NH₃ on clean Ru(0001), coverage 0.99 per nm², intact
functional: r²SCAN+rVV10
shortest bond from adsorbate N to surface Ru: 2.20 Å
largest change in N-H bond length on adsorption: 0.003 Å